DFT results

Ir8Fe (I4/mmm)
functional: r2SCAN
shortest Ir–Ir bond length: 2.69 Å
NN Fe–Ir separation: 2.70 Å